At the DFT (LDA) level, a neutral Te vacancy (site 3 of 5) in Sn2Ge4SeTe5 in P1 (24-atom cell, from the pure elements) shows a formation energy of 2.0 eV.
At the r2SCAN+rVV10 level, the neutral F interstitial (F_i) in monoclinic SnPt3Se8 in C2/m, no. 12 (24-atom cell, from the pure elements) shows a formation energy of -1.2 eV.
According to hybrid DFT (HSE06), neutral Zr on the Ga site (Zr_Ga) in orthorhombic Zr5Ga2Sb in Fmmm, no. 69 (32-atom cell, from the pure elements) (remark: doubtful: it includes the strain energy of another functional's geometry) has a formation energy of 2.1 eV.
At the PET-OMAD-S (machine-learned potential) level, neutral Ga on the Os site (Ga_Os) in orthorhombic OsGa2 in Fddd, no. 70 (36-atom cell, Ga-rich) shows a formation energy of 1.6 eV.
According to r2SCAN+SOC, a neutral Ba vacancy (12-fold site) in Ba3Nb2S7 in I4/mmm (24-atom cell, from the pure elements) (remark: doubtful: it includes the strain energy of another functional's geometry) has a formation energy of 5.6 eV.
According to r2SCAN-L, a neutral Hg vacancy (next to 3 Se and 1 Te) in HgZnSeTe in R3m (32-atom cell, from the pure elements) (remark: doubtful: it includes the strain energy of another functional's geometry) has a formation energy of 1.6 eV.
At the SOGGA level, a neutral Co monovacancy (V_Co) in tetragonal CoPt6Ni5 in P4/mmm, no. 123 (48-atom cell, from the pure elements) (remark: doubtful: it includes the strain energy of another functional's geometry) shows a formation energy of 1.5 eV.
At the DFT (r2SCAN) level, a neutral Sn monovacancy (V_Sn) in orthorhombic Pt5Sn in Cmmm, no. 65 (36-atom cell, Sn-rich) shows a formation energy of 2.1 eV.
According to r2SCAN+D3(BJ)-ATM, a neutral Sn vacancy (next to 6 Au) in AuCuSn2 in P-3m1 (36-atom cell, from the pure elements) (remark: doubtful) has a formation energy of 1.1 eV.
According to DFT-PBEsol, neutral Mn on the Cr site (Mn_Cr) in cubic CrMn2Ga in Fm-3m, no. 225 (32-atom cell, from the pure elements) (remark: doubtful: the run may have ended in a false, metastable or unconverged electronic or spin state) has a formation energy of 0.1 eV.
According to BEEF-vdW, the neutral C interstitial (C_i) in cubic CrNi7 in Fm-3m, no. 225 (32-atom cell, Ni-rich) (remark: doubtful: it includes the strain energy of another functional's geometry) has a formation energy of 1.2 eV.
At the hybrid DFT (HSE06) level, a neutral Zn monovacancy (V_Zn) in monoclinic CaAg8Zn4 in C2/m, no. 12 (26-atom cell, from the pure elements) (remark: doubtful: it includes the strain energy of another functional's geometry) shows a formation energy of 0.8 eV.
According to hybrid DFT (HSE06), a neutral Ni monovacancy (V_Ni) (site 1 of 3) in orthorhombic TaRhNi2 in Amm2, no. 38 (32-atom cell, from the pure elements) (remark: doubtful: it includes the strain energy of another functional's geometry) has a formation energy of 2.1 eV.
At the DFT (r2SCAN) level, neutral As on the Ga site (As_Ga) (site 2 of 3) in triclinic Ga3BAs4 in P1, no. 1 (32-atom cell, from the pure elements) shows a formation energy of 2.6 eV.
At the DFT-PBEsol level, a neutral Ta vacancy (site 2 of 2) in ZrTa3C4 in I4/mmm (32-atom cell, from the pure elements) shows a formation energy of 5.3 eV.
At the AM05 level, the neutral Li interstitial (Li_i) in alpha-CaB2H8 in Fddd, no. 70 (44-atom cell, from the pure elements) (remark: doubtful: it includes the strain energy of another functional's geometry) shows a formation energy of 0.8 eV.
At the MACE-MPA-0 (machine-learned potential) level, a neutral Ga monovacancy (V_Ga) in monoclinic ordered Ga0.2Al0.8N in Cm, no. 8 (50-atom cell, from the pure elements) shows a formation energy of 6.2 eV.
At the DFT-PBEsol level, a neutral Po interstitial in NiPo in P63/mmc (32-atom cell, Ni-rich) shows a formation energy of 4.4 eV.
According to MACE-MPA-0 (machine-learned potential), the neutral O interstitial (O_i) in triclinic Zr5N2 in P-1, no. 2 (28-atom cell, N-rich) has a formation energy of -5.2 eV.
At the hybrid DFT (HSE06) level, neutral Ge on the Sn site (Ge_Sn) in orthorhombic HfSn2GeO8 in Immm, no. 71 (24-atom cell, from the pure elements) (remark: doubtful: it includes the strain energy of another functional's geometry) shows a formation energy of 0.6 eV.
At the PET-OMat-S (machine-learned potential) level, a neutral B interstitial in TiMo2Al2 in P4/mbm (30-atom cell, from the pure elements) shows a formation energy of 0.0 eV.
According to TPSS, a neutral Sc monovacancy (V_Sc) in orthorhombic ScGaAlN3 in Cmc21, no. 36 (24-atom cell, from the pure elements) (remark: doubtful: it includes the strain energy of another functional's geometry) has a formation energy of 8.7 eV.
At the DFT (r2SCAN) level, a neutral Cu-on-Rh antisite in RhCu7 in Fm-3m (32-atom cell, Rh-rich) shows a formation energy of 0.0 eV.
According to DFT (LDA), a neutral Bi monovacancy (V_Bi) in orthorhombic BiSbTe in Pnma, no. 62 (24-atom cell, from the pure elements) (remark: doubtful: it includes the strain energy of another functional's geometry) has a formation energy of 1.5 eV.
According to r2SCAN-L, neutral Cu on the Ni site (Cu_Ni) (site 2 of 4) in orthorhombic RhNi4CuAl6 in Amm2, no. 38 (24-atom cell, from the pure elements) (remark: doubtful: it includes the strain energy of another functional's geometry) has a formation energy of 0.9 eV.
According to mBEEF, the neutral O interstitial (O_i) in monoclinic K2Cd2STe2 in C2/m, no. 12 (28-atom cell, from the pure elements) (remark: doubtful: it includes the strain energy of another functional's geometry) has a formation energy of -1.0 eV.
According to LAK, a neutral Al-on-Bi antisite defect in Bi2AlZr3Hf3 in P-62m (27-atom simulation cell, with respect to the elemental phases) (remark: doubtful: it includes the strain energy of another functional's geometry) has a formation energy of -0.2 eV.
According to DFT (LDA), neutral Ga on the P site (Ga_P) (next to 2 B) in orthorhombic InGaBP3 in Imm2, no. 44 (30-atom cell, from the pure elements) (remark: doubtful: it includes the strain energy of another functional's geometry) has a formation energy of 0.6 eV.
According to DFT (r2SCAN), a neutral Co monovacancy (V_Co) in tetragonal Ta4CoP in P4/mcc, no. 124 (24-atom cell, from the pure elements) has a formation energy of 3.1 eV.
At the hybrid DFT (HSE06) level, a neutral Te monovacancy (V_Te) (site 2 of 3) in monoclinic Y6GaTe5 in C2/m, no. 12 (36-atom cell, from the pure elements) (remark: doubtful: it includes the strain energy of another functional's geometry) shows a formation energy of 4.0 eV.
According to hybrid DFT (HSE06), neutral As on the Nb site (As_Nb) in tetragonal BaNbAs in P4/nmm, no. 129 (24-atom cell, from the pure elements) (remark: doubtful: it includes the strain energy of another functional's geometry) has a formation energy of 0.8 eV.
At the DFT-PBEsol level, a neutral Se monovacancy (V_Se) (5-fold site) in rhombohedral Sr3La3ScSe8 in R-3m, no. 166 (30-atom cell, from the pure elements) shows a formation energy of 4.6 eV.